Computed values

compound & symmetry & case & theory & result \\
\hline
Ga5AlP6 & P3m1 & +2.25% shear strain between [0001] and [1-100] & DFT-PBEsol & energy relative to the unstrained structure 1.452 meV per atom; τ 1.016 GPa \\
SnGeSe2 & Pmc21 & -4.5% uniaxial strain along [100] & rVV10 & energy relative to the unstrained structure 8.021 meV per atom; uniaxial stress σ (positive in tension) -2.142 GPa \\